Computed values

At the DFT-r2SCAN level, a neutral Mg interstitial in MgZn3W4O16 (P2) (24-atom cell) shows a net spin magnetisation per cell of 0.000 Bohr magnetons. According to HISS, YFeF6(100) surface (C2/m) (5.2 Å film) has a CBM depth below vacuum of 5.6 eV. At the DFT-r2SCAN level, CaYIrZn (C2) shows a mean density of states in a window of roughly ±0.4 eV centred on EF of 0.593 states/eV per atom. According to DFT-r2SCAN, KAgF3(001) surface (Pnma) (12.0 Å film) (remark: doubtful: the cells may differ in a second way, such as a distortion that only some of them made, so their differences needn't come from the stated change) has a surface energy of 0.3 J/m^2.